Computed values

HSE06 hybrid DFT run on orthorhombic BaNd₂CoO₅ [Immm] (remark: 4f levels left out) finished: computed E_gap = 3.03 eV